Calculated properties

## β-Si3N4(0001) with 6.0 NH2/nm² and 6.0 NH/nm², gain peak (mostly the antisymmetric deformation of CH3 bonded to N) in the infrared difference spectrum (after less before, reacting groups only, field normal to the surface, 20 cm-1 line width) of the step N-H* + Hf(NMe2)4 → N-Hf(NMe2)3* + HNMe2, in-plane cell area of 1.5 nm²
r2SCAN+rVV10 results
remark: not checked against measurements; the product may have lower forms
infrared intensity per cell of a single line as high as the gain peak: 13 km/mol

## hydroxylated α-cristobalite SiO2(101) (single silanols, 4.9 OH/nm²), gain peak (mostly the Si-H stretch of SiH2 bonded to two O; the higher in wavenumber of 2 such) in the infrared difference spectrum (after less before, reacting groups only, field normal to the surface, 20 cm-1 line width) of the step O-SiH2I* + H2O → O-SiH2(OH)* + HI (earlier: SiH2I2 binds at O-H and loses I as HI), in-plane cell area of 1.6 nm²
r2SCAN+rVV10 results
remark: not checked against measurements; the product may have lower forms
infrared intensity per cell of a single line as high as the gain peak: 26 km/mol

## clean Si(111)-2×2 with adatoms, gain peak (mostly the Si-H stretch of SiH bonded to four Si) in the infrared difference spectrum (after less before, reacting groups only, field normal to the surface, 20 cm-1 line width) of the step SnH4(g) → SnH3* + H* (at an adatom and the nearest rest atom (bare Si and bare Si)), 1.5 nm² cell
r2SCAN+rVV10 results
remark: not checked against measurements; this method's intensities are noisy on Si and Ge, and weak ones by twofold or more; the product may have lower forms
infrared intensity per cell of a single line as high as the gain peak: 49 km/mol

## Ge(100)-2×1 saturated with one OH and one H per dimer (OH groups aligned on one side of the row), gain peak (mostly the antisymmetric deformation of CH3 bonded to N) in the infrared difference spectrum (after less before, reacting groups only, field normal to the surface, 20 cm-1 line width) of the step O-H* + Hf(NMe2)4 → O-Hf(NMe2)3* + HNMe2, in-plane cell area of 1.3 nm²
r2SCAN+rVV10 results
remark: not checked against measurements; this method's intensities are noisy on Si and Ge, and weak ones by twofold or more; the product may have lower forms
infrared intensity per cell of a single line as high as the gain peak: 12 km/mol